Simulation summary

a-SiO₂ slab with 4.1 surface OH per nm², reaction [C4H9O3P]H* + MoO2Cl2 → [C4H9O3P]MoO2Cl* + HCl at a full inhibitor layer of butylphosphonic acid (bound by BuPO3H2 + OH* → PC4H10O3* + H2O; 3.4 per nm²), slab cell with a surface area of 1.45 nm² by HSE06-D3(BJ)//r2SCAN+rVV10 (remark: not checked against measurements; one patch of a glass that a learned potential made; the slab has a lower form) → transition-state energy (relative to the separated reactants) -0.37 eV, activation barrier (from the adsorbed state) 0.47 eV
O-site N dopant in amorphous InGaZnO (In/Ga/Zn = 2/1/2), site: O, original bonds: O–Ga 1.78 Å, O–Ga 1.91 Å, O–In 2.15 Å by DD-PBE0 (remark: a learned potential made the glass; not checked against measurements, and a related check on crystals missed; one site in one model) → transition level below conduction band (+1/-1) 0.76 eV, transition level above valence band (+1/-1) 2.45 eV
SiH₄(ads) → SiH₃(ads) + H(ads) on the W(110) surface by harmonic transition-state theory on r2SCAN+rVV10//rev-vdW-DF2 (remark: the same calculation in rev-vdW-DF2 missed its lab check on barriers; it probably has a faster way to split) → log10 of the forward rate constant in s⁻¹ (200 °C) 12.8, log10 of the forward rate constant in s⁻¹ (300 °C) 12.9, log10 of the forward rate constant in s⁻¹ (400 °C) 12.9, log10 of the backward rate constant in s⁻¹ (300 °C, per site at unit coverages) 9.3, log10 of the reaction probability per collision from the gas (300 °C) 0.0
O-site N in amorphous In-Zn mixed oxide ([In]:[Zn] = 1:5), charge 0, with N bonded to Zn at 1.97 Å, Zn at 2.01 Å, In at 2.19 Å, In at 2.31 Å by r2SCAN meta-GGA (remark: a learned potential made the glass) → Bader charge of that N -1.19 e
cubic LiAl in Fd-3m, site-exchange disorder, LRO parameter 0.75, ordered = 1, random = 0 by DFT (PBEsol) → root-mean-square displacement of the atoms from their lattice sites 0.11 Å, largest principal strain against the perfect crystal at equal volume (in any cell, uncertain by up to 2 points) 0.5 %
β-Si₃N₄, B_Si–Ge_Si center, charge -1, atom: N with 1 B at 1.58 Å, 1 Si at 1.71 Å and 1 Ge at 1.81 Å, 1.6 Å from the defect by PBEsol ΔSCF on r2SCAN geometries (remark: such values missed their lab check) → core-level N 1s binding-energy shift (relative to the same site in the perfect crystal) -0.86 eV, core-level N 1s binding-energy shift (relative to the mean over N's sites in the perfect crystal) -1.15 eV
gas-phase ion-pair formation e⁻ + SnH3(OiPr) → SnH2(OiPr)⁺ + H⁻ + e⁻ by CCSD(T)//ωB97X-D3(BJ) (remark: not checked against measurements) → thermochemical threshold energy at 0 K 9.55 eV
isolated slab with 8 metal-atom layers built from bulk ferroelectric Pca21 HfO₂ in the (101) orientation, polar axis [001], coverage of 2 H₂O per 36 Å² on each face, with 1 H⁺ per 36 Å² shifted from the positive face to the negative face by r2SCAN+rVV10 (remark: not checked against measurements) → mean cation Bader charge in cation layer 1 (counted from the polarization's positive face) 2.64 e, mean cation Bader charge in cation layer 2 (counted from the polarization's positive face) 2.66 e, mean cation Bader charge in cation layer 3 (counted from the polarization's positive face) 2.66 e, mean cation Bader charge in cation layer 4 (counted from the polarization's positive face) 2.66 e, mean cation Bader charge in cation layer 5 (counted from the polarization's positive face) 2.66 e, mean cation Bader charge in cation layer 6 (counted from the polarization's positive face) 2.66 e
shorted capacitor of wurtzite Al0.67Sc0.33N (0001) on Ti-ended TiN(111) and under Ru(0001), 8 cation planes thick, ordered alloy with zigzag chains of the rarer cation, rock-salt TiN and hcp Ru strained to fit the film, abrupt single-domain model, polarized toward the top interface by PBEsol on r2SCAN+rVV10 geometries (remark: the same calculation in HSE06 missed its lab check; the bottom electrode is strained by up to 5.6%) → electron barrier (interface that the polarization points away from) 0.52 eV, electron barrier (interface that the polarization points toward) 1.37 eV, hole barrier (interface that the polarization points away from) 2.36 eV, hole barrier (interface that the polarization points toward) 1.51 eV
rhombohedral ZnInGaO₄ in R3m, Pt_In defect, ordered cell, defect charge +1, defect density 1e20 cm⁻³, scattering by free carriers not included by r2SCAN + T-matrix and Boltzmann transport (remark: this method missed its lab check on dopants that give free carriers; the real, disordered material conducts heat much less well) → mean phonon-defect scattering rate from the mass change alone (0.5 THz) 0.0077 ns⁻¹, mean phonon-defect scattering rate from the mass change alone (1 THz) 0.13 ns⁻¹, mean phonon-defect scattering rate from the mass change alone (1.5 THz) 0.97 ns⁻¹, mean phonon-defect scattering rate from the mass change alone (2 THz) 11 ns⁻¹, mean phonon-defect scattering rate from the mass change alone (3 THz) 18 ns⁻¹, mean phonon-defect scattering rate from the mass change alone (4 THz) 31 ns⁻¹
Mo(NH₂) bound to the (001) face of β-Mo₂N terminated by both molybdenum and nitrogen by rev-vdW-DF2 → shortest bond from adsorbate Mo to surface Mo 2.30 Å, shortest bond from adsorbate Mo to surface N 2.61 Å, shortest bond from adsorbate N to surface Mo 2.19 Å, Mo-N bond length within the adsorbate 2.11 Å, longest N-H bond length within the adsorbate 1.03 Å
amorphous HfO₂ film on amorphous In₃GaZn₂O₈, O atom (bonded to 2 Hf at 2.01 to 2.04 Å and 1 Zn at 2.08 Å; 4.9 Å from the defect's centre; 1.4 Å into the amorphous HfO2 from the interface) at an O vacancy (charge 0; 4.4 Å into the amorphous HfO2 from the interface) in a stack by HSE06 ΔSCF (remark: atoms' shifts narrowly missed their lab check; one small model of the interface; includes this model's interface dipole) → core-level O 1s binding-energy shift (relative to the mean line inside the amorphous In3GaZn2O8 without the defect) -0.94 eV
the reaction Mo((CH3)3CN)2Cl2* + Si(CH3)3* → Mo((CH3)3CN)2Cl* + SiCl(CH3)3* on Mo(110) by RPBE//rev-vdW-DF2 (remark: this method puts whole depositions too far uphill) → reaction energy (each species adsorbed separately) 0.91 eV
a-Ta₆₀Si₁₅N₂₅, simulated melt quench, clamped nuclei by PBEsol + Kubo-Greenwood (remark: the same calculation in r2SCAN missed its lab check on glasses; a learned potential made the glass) → residual resistivity 190 μΩ cm
polar orthorhombic (Pca21) ZrO2 with Fe on 6.25% of the cation sites and compensating vacancies on 1.56% of the O sites, stress-free, one quasi-random Zr30Fe2O63 cell, lowest unconstrained path found for polarization reversal in 32 formula units by HSE06 on r2SCAN+rVV10 geometries (remark: not checked against measurements) → switching barrier 25.5 meV per formula unit
Ti adatom on free-standing single-layer 1H-MoS₂ under 4% biaxial tensile strain, with one S vacancy in the top face and one in the bottom face as close as possible, adsorbed state, 79-atom supercell of the sheet by HSE06+rVV10 on r2SCAN+rVV10 geometries → highest filled level relative to the vacuum (on the atom's side) -5.83 eV, lowest empty level relative to the vacuum (on the atom's side) -4.67 eV